Simulation summary

Calculations on CuAu-ordered GaAlAs2 (P-4m2) with GFN1-xTB (tight binding) yield an energy of mixing from GaAs and AlAs in the F-43m structure of -30.20 meV/atom.
Calculations on ScInN2 (I-42d) with rev-vdW-DF2 yield a hole mass (harmonic mean over directions) of 1.664 m_e.